Calculated properties

Li$_{2}$CAs$_{2}$ (No. 139)
functional: DFT-PBEsol
ΔE$_{f}$: 0.27 eV atom⁻¹

KTlCdSnS$_{4}$ (No. 23)
functional: DFT-HSE06
ΔE$_{f}$: -0.71 eV atom⁻¹

As$_{8}$SeS$_{5}$Te$_{6}$ (No. 6)
functional: r²SCAN+D3(BJ)
ΔE$_{f}$: -0.07 eV atom⁻¹

LaLi$_{5}$ (No. 216)
functional: DFT-PBEsol
ΔE$_{f}$: 0.09 eV atom⁻¹

In$_{2}$Ga$_{4}$SeS$_{5}$ (No. 8)
functional: vdW-DF3-opt2
remark: doubtful: it includes the strain energy of another functional's geometry
ΔE$_{f}$: -0.63 eV atom⁻¹

Ag3RuF7 (Cm, #8)
functional: DFT-HSE06
remark: doubtful: it includes the strain energy of another functional's geometry
ΔE$_{f}$: -1.47 eV atom⁻¹

W$_{2}$RhAl$_{3}$ (No. 166)
functional: DFT-r2SCAN
ΔE$_{f}$: -0.38 eV atom⁻¹

Be$_{4}$FeGe (No. 216)
functional: AM05
ΔE$_{f}$: -0.13 eV atom⁻¹

HgZn4S2Se3 (R3m)
functional: DFT-HSE06
ΔE$_{f}$: -0.75 eV atom⁻¹

Ga$_{4}$AsBi$_{3}$ (No. 160)
functional: DFT-HSE06
remark: doubtful: it includes the strain energy of another functional's geometry
ΔE$_{f}$: -0.10 eV atom⁻¹

Hf6MoCo5 (Immm)
functional: SevenNet-0 (machine-learned potential)
ΔE$_{f}$: -0.38 eV atom⁻¹

Ga4N2PAs (Cm)
functional: DFT-HSE06
remark: doubtful: it includes the strain energy of another functional's geometry
ΔE$_{f}$: -0.18 eV atom⁻¹